Calculations on Mg2ZrO4 in C2/m, No. 12 with rigid-ion Morse (force field) (remark: without LO-TO splitting) yield a maximum zone-center phonon frequency (no LO-TO splitting) of 808 cm⁻¹. With DFT (PBEsol), we obtain for distrontium stannate in Fddd, No. 70 an arithmetic mean of the Voigt and Reuss shear moduli of 28.93 GPa, an isotropic Young's modulus in the Voigt–Reuss–Hill (VRH) scheme of 77.14 GPa, a Hill-averaged Poisson ratio of 0.333, a longitudinal sound velocity v_l (polycrystalline) of 4.865 km/s, a shear sound speed (polycrystalline) of 2.434 km/s and a Θ_D (elastic) of 313.8 K.